According to ωB97X-D3(BJ), gaseous InMe2(iPr)⁺ (doublet, cation of: isopropyldimethylindium) has an E_ZPE of 4.449 eV.

According to transition-state theory on ωB97M-V//PBE0-D3(BJ), the gas-phase reaction SnBr4 + H2S → SnBr3(SH) + HBr (remark: not checked against measurements; the barrier from the reactants' complex may be much higher) has a log10(k_obs/s⁻¹) under pseudo-first-order conditions, 100 Pa co-reactant, 200 °C of -7.1, a log10(k_obs/s⁻¹) under pseudo-first-order conditions, 100 Pa co-reactant, 300 °C of -5.3 and a log10(k_obs/s⁻¹) under pseudo-first-order conditions, 100 Pa co-reactant, 400 °C of -4.0.

At the transition-state theory on r2SCAN+rVV10 level, the reaction [C5H14NSi]* + RuCp2 → C5H5* + [C5H14NSi]Ru(C5H5)* (RuCp2 = bis(cyclopentadienyl)ruthenium) at a full inhibitor layer of (dimethylamino)trimethylsilane (bound by SiMe3(NMe2) → SiC5H14N* + ½ H2; 1.9 per nm²) on bare Ru(0001) (1.57 nm² cell, gas at 10 Pa) (remark: not checked against measurements; from a constrained structure, not a true saddle; with estimated vibrations) shows a log10 of the frequency factor for reaction of the adsorbed molecule in s⁻¹ at 250 °C of 12.1 and a decadic logarithm of the rate coefficient in s⁻¹ for reaction out of the adsorbed state at 250 °C of -18.7.

At the transition-state theory on HSE06-D3(BJ)//r2SCAN+rVV10 level, the reaction [CH3O3S]* + Ru(EtCp)2 → EtCp* + [CH3O3S]Ru(EtCp) (Ru(EtCp)2 = bis(ethylcyclopentadienyl)ruthenium) at a full inhibitor layer of methanesulfonic acid (bound by MeSO3H + OH* → CH3SO3* + H2O; 3.4 per nm²), less one molecule per cell, on non-crystalline SiO2 with 4.1 surface OH groups per square nanometer (1.45 nm² surface unit cell, gas-phase pressure of 10 Pa) (remark: not checked against measurements; from a constrained structure, not a true saddle; one patch of a glass that a learned potential made; the constraint may raise the top; the slab has a lower form; with estimated vibrations) shows a decadic logarithm of the rate coefficient in s⁻¹ for reaction out of the adsorbed state at 250 °C of -28.7.

According to harmonic transition-state theory on RPBE//rev-vdW-DF2, SiH3CH3(a) → SiH2CH3(a) + H(a) on the Si-terminated (112) face of the tetragonal polymorph of WSi2 has a log10(k_rev/s⁻¹) at 300 °C, per site at unit coverages of -1.4 and a log10 of the probability of reaction per surface impingement from the gas at 300 °C of -8.2.

At the RPBE//rev-vdW-DF2 level, the surface reaction HI* + Br* → HBr* + I* on the W(110) surface shows a reaction barrier referenced to the separately adsorbed reactants of 0.24 eV.

At the r²SCAN level, aluminium in Fm-3m, No. 225 (relaxed [111] tensile loading at a fixed hydrostatic pressure of −2 GPa, stress and strain measured from equilibrium at that pressure) (remark: past the first instability in r2SCAN) shows a true axial stress σt under 17.5% tensile strain of 10.2 GPa, a true axial stress σt under 20% tensile strain of 10.4 GPa, a true axial stress σt under 22.5% tensile strain of 10.5 GPa, a true axial stress σt under 25% tensile strain of 10.4 GPa and a true axial stress σt under 27.5% tensile strain of 10.1 GPa.

At the r2SCAN+rVV10 level, HBr-dosed m-HfO2(-111), initially clean, at an uptake of 1.5 HBr nm⁻² (simulation cell with a 1.31 nm² cross-section parallel to the surface) shows a highest occupied energy level of the slab with respect to vacuum of -6.74 eV and a conduction band edge position of the slab vs. vacuum of -2.55 eV.

At the r2SCAN + harmonic transition-state theory on rescaled RPBE geometries and vibrations level, interstitial B (B_i) diffusion in cobalt metal in P6_3/mmc, No. 194 (ferromagnetic, in the fastest direction, within the (001) plane) (remark: the same calculation in RPBE missed its lab check on diffusivities; this functional tends to overestimate metals' moments) shows a log10 diffusivity (m²/s, T = 100 °C) of -17.0, a log10 diffusivity (m²/s, T = 400 °C) of -12.0, a log10 diffusivity (m²/s, T = 800 °C) of -9.7, an Arrhenius activation energy Ea of diffusion at 400 °C of 0.84 eV and a log₁₀ of the diffusivity prefactor in m²/s at 400 °C of -5.7.

At the HSE06-D3(BJ)//r2SCAN+rVV10 level, the reaction GeH4(g) + H* → GeH3* + H2(g) (exchange with a surface group; the two bonds swap partners) at a surface Si atom on strained Si(001)-2x1:H (−3.0% in-plane, negative for compression) (cell cross-section 2.22 nm² parallel to the surface) (remark: not checked against measurements; a lower path may exist) shows an activation barrier relative to the adsorbed state of 2.60 eV, a transition state energy with respect to the isolated reactants of 2.33 eV, an Eb,rev referenced to the adsorbed products of 2.81 eV and a maximum uphill energy along the full pathway through desorption, from any state to any later one of 2.60 eV.

At the HSE06 on r2SCAN geometries level, an H on metal at interstitial H (charge -1) in indium zinc oxide (amorphous, 1 In per 1 Zn) (remark: such values missed their lab check, which had only other elements; a learned potential made the glass; some sites may ionize in a larger cell; some sites include a lasting rearrangement of the glass; most sites probably have a lower form) shows an average absolute value of C_Q(²H) across 16 sites of 0.059 MHz, a ²H quadrupole coupling e²qQ/h (C_Q), smallest magnitude among 16 sites of 0.030 MHz, a maximum magnitude of the ²H quadrupolar coupling constant C_Q over 16 sites of 0.097 MHz, a variability (1 SD) in the magnitude of the ²H QCC (C_Q) across 16 sites of 0.018 MHz, a size of the quadrupole coupling C_Q of ²H (mean over the 3 sites where it's bonded to 2 In) of 0.050 MHz and a size of the quadrupole coupling C_Q of ²H (mean over the 6 sites where it's bonded to 1 In and 1 Zn) of 0.073 MHz.

According to RPBE-D3(0) on r2SCAN+rVV10 geometries, one H2O molecule on free-standing pristine monolayer InSe (remark: r2SCAN+rVV10 missed its lab check on the few such cases measured; an electronic state is unsure) has an energy change from the free gas to the well inside the opening of 1.07 eV.

At the HSE06 level, As on Ga's site near the interface of Al2O3 on As-terminated In0.5Ga0.5As(001) (8.4 Å into the In0.5Ga0.5As from interface 2, the lower As-terminated (001) face of In0.5Ga0.5As against Al2O3, at a site bonded to 4 As) (remark: one site in one model) shows a net spin moment, q = 0 of 0.00 μ_B, a shortest bond length of the As atom, to As, charge state 0 of 2.558 Å and a q_IAO(As), charge state 0 of 0.21 e.

At the r²SCAN level, P at the Σ = 5 (310)[001] symmetric tilt grain boundary in bcc Mo (segregant areal density 1.27 nm^-2) (remark: this method missed its lab check) shows a segregation energy at the most stable site, relative to the most stable site in bulk Mo (negative = bound) of -1.62 eV.

According to RPBE, Co/Au(111) (single adatom) (remark: the same calculation in r2SCAN+rVV10 missed its lab check on metal adatoms) has an energy of adsorption from the free atom (negative for stable adsorption) of -2.337 eV.

According to r²SCAN, a S–vacancy defect pair (S_N–V_N) in aluminium nitride (charge state 0) has a Bader charge on a single Al atom at 2.8 Å from the defect centre of 2.38 e, a Bader charge on a single Al atom at 3.2 Å from the defect centre of 2.18 e, a Bader charge on a single N atom at 3.3 Å from the defect centre of -2.39 e, a Bader charge on a single Al atom at 3.4 Å from the defect centre of 2.40 e, a Bader charge on a single Al atom at 3.5 Å from the defect centre of 2.40 e and a Bader charge on a single N atom at 3.6 Å from the defect centre of -2.42 e.

At the RPBE//rev-vdW-DF2 level, H loss from Ta(NH3)Br* to give Ta(NH2)Br* and H* on the N-terminated (10-11) facet of epsilon-TaN (remark: this method puts whole depositions too far uphill) shows a reaction energy with each species adsorbed separately of -1.38 eV.

According to ωB97M-V//ωB97X-D3(BJ), the gas-phase ion-pair formation e⁻ + Si(OEt)3 → Si(OEt)2⁻ + OEt⁺ (rearranged) + e⁻ (remark: not checked against measurements) has a thermodynamic energy threshold E_thr at 0 K of 9.18 eV.

At the r²SCAN level, H interstitial in amorphous InGaZnO4 (cooling rate 3 K/ps) (0 charge state, H–Zn bond length 1.66 Å, shortest H···O distance 2.10 Å) (remark: a learned potential made the glass) shows a Bader atomic charge of H of -0.15 e.

According to ωB97M-V/C-PCM//B3LYP-D4, the aqueous cleavage of the B-O bond of B(OH)F-OSi(OH)3 (a cluster model of borosilicate glass) by H3PO4 (3 further explicit waters, etchant at 1 mol/L, an alternative to the lowest path found, associative path) (remark: this method missed its lab check) has a Δ‡G at 25 °C (greatest increase from the reactants or any preceding local minimum) of 46.0 kJ/mol.

At the r²SCAN level, In5Bi3 in I4/mcm, No. 140 (r²SCAN geometry) (remark: without dispersion, so weakly bound layers or chains may lie too far apart) shows a Sharvin conductance per unit area through the (001) plane of 0.336 ×10¹⁵ S/m², a Sharvin conductance per unit area through the (100) plane of 0.420 ×10¹⁵ S/m², a Sharvin conductance per unit area through the (110) plane of 0.405 ×10¹⁵ S/m², a Sharvin conductance per unit area through the (101) plane of 0.403 ×10¹⁵ S/m² and a Sharvin conductance per unit area through the (111) plane of 0.404 ×10¹⁵ S/m².

At the r2SCAN with HSE06 band edges level, N at an interstitial site in zinc(II) oxide (remark: a lower state may be missing; such peaks were too low in GaN) shows a free-to-bound emission peak (radiative hole capture, initial q = 0) of 1.13 eV.

According to PBE0-D3(BJ)//ωB97X-D3(BJ), the gas-phase dissociative ionization e⁻ + SiH2FCl → SiH2Cl⁺ + F + 2 e⁻ (remark: not checked against measurements) has a thermodynamic energy threshold E_thr at 0 K of 14.30 eV.

At the one-shot HSE06 on r2SCAN+rVV10 orbitals and geometries level, a freestanding (101)-oriented tetragonal Hf0.5Zr0.5O2 (P42/nmc) thin film with a thickness of 2 cation layers (indexed on a 3.6 × 3.6 × 5.2 Å cell, Hf and Zr in alternate planes, in-plane lattice relaxed, with areas as cut, bare) (remark: not checked against measurements; the film left that phase as it relaxed, and what it became depends on the search; the k-mesh can miss a band edge) shows an IP (average of both sides) of 8.52 eV, a χ (mean of both faces) of 2.62 eV and a computed electronic band gap (counting any surface states) of 5.90 eV.

At the PBEsol on rescaled r2SCAN geometries level, an unsupported Ø 1.27 nm nanowire with [111] axial orientation, made of copper in Fm-3m, No. 225 (periodic cell containing 69 atoms) shows an electronic density of states at the Fermi energy, N(EF) of 0.447 states/(eV atom).

According to r2SCAN-D4//ωB97X-D3(BJ), the gas-phase ion-pair formation e⁻ + InMe3(SMe2) → InMe2(SMe2)⁺ + CH3⁻ + e⁻ (remark: not checked against measurements) has a thermodynamic energy threshold E_thr at 0 K of 7.73 eV.

According to HSE06 on r2SCAN geometries, Cs dissolved interstitially in a-SiCN:H with 39% H (charge state q = +1, electron chemical potential at midgap, average over the cells' most stable sites) (remark: not checked against measurements; the glass is a bond-switching model; the glass settled further in some cells) has a solution energy relative to an isolated Cs atom of -1.39 eV.

According to RPBE//rev-vdW-DF2, CHCHCHC(ads) on Si-terminated MoSi2(112), tetragonal phase (remark: the same calculation in rev-vdW-DF2 missed its lab check) has a ΔE_form (ref. CH4(g) and H2(g)) of 5.55 eV.

At the PBEsol level, SrNi2Sb2 in I4/mmm, No. 139 (r²SCAN geometry) shows a mean Fermi velocity vF of 6.11 ×10⁵ m/s.

According to HSE06-D3(BJ)//r2SCAN+rVV10, the ligand transfer F* + SiCl2(CH3)2 → Cl* + SiFCl(CH3)2, which hands Cl to a top Al atom (originally bonded to 5 F) on amorphous AlF3 (1.39 nm² cell) (remark: not checked against measurements; one site of one small amorphous model) has an adsorption energy of the unreacted molecule (negative = exothermic) of -1.11 eV, a reaction energy from the separated reactants to the separated products of -0.14 eV, a ΔE from separated reactants to adsorbed products, prior to desorption of -0.53 eV and an E_des(product) of 0.39 eV.

According to HSE06 on r2SCAN geometries, an O atom (bonded to 1 In and 2 Ga at 1.85 to 2.13 Å) (the 3rd highest in coupling of 3 such) in indium gallium oxide (amorphous, 1 In per 5 Ga) (defect-free, melt-quenched sample 2) (remark: such values missed their lab check; a learned potential made the glass) has a ¹⁷O quadrupole coupling C_Q (eQV_zz/h) of 5.67 MHz.

At the r2SCAN+rVV10//rev-vdW-DF2 level, the reaction Al(Cp)* → Al* + (Cp)* on Al-terminated Al3Ta(110) (remark: the same calculation in rev-vdW-DF2 missed its lab check) shows a transition-state energy relative to the adsorbed reactant of 0.41 eV and a transition-state energy referenced to the vapour-phase reactant of -1.25 eV.